Calculated properties

Compound	Symmetry	System	Method	Remark	Surface energy γ [J/m²]	observed
GeSi2N4	P21/m	(010) slab, 4.5 Å thick film	GGA-PBE	doubtful: it includes the strain energy of another functional's geometry	2.50	-
face-centered cubic Rh	-	(311) slab, 4.6 Å thick film	r2SCAN+rVV10	doubtful: it includes the strain energy of another functional's geometry	3.02	-
anhydrite II (CaSO4)	-	(001) slab, 7.0 Å thick film	GGA-PBEsol	-	0.35	-
SrPb	Cmcm	(010) slab, 6.1 Å thick film	GGA-PBE	doubtful: it includes the strain energy of another functional's geometry	0.31	-
GaAl4Sb5	Imm2	(100) slab, 4.3 Å thick film	PET-OMat-S (machine-learned potential)	-	0.44	-
ilmenite-type NaNbO3	R-3	(10-11) slab, 8.9 Å thick film	GGA-PBEsol	-	0.69	-
3C-AlN	-	(110) slab, 4.6 Å thick film	GGA-PBE	doubtful: it includes the strain energy of another functional's geometry	2.34	-
ScAlN2	P4/mmm	(110) slab, 4.3 Å thick film	GGA-PBEsol	doubtful: it includes the strain energy of another functional's geometry	1.26	-
Hf2Ti2CN	Cmmm	(010) slab, 3.8 Å thick film	SevenNet-l3i5 (machine-learned potential)	-	1.82	-
B1 KCl	-	(001) slab, 15.6 Å thick film	PBE+D3(BJ)	doubtful: it includes the strain energy of another functional's geometry	0.23	surface energy = 0.11 J/m² (single crystal, (001) face, 298 K, in air, cleavage)
YCu	Pm-3m	(110) surface, 7.3 Å film	PW91	doubtful: it includes the strain energy of another functional's geometry	1.30	-
InGaAlSb3	P3m1	(11-20) slab, 8.9 Å thick film	SCAN	doubtful: it includes the strain energy of another functional's geometry	0.53	-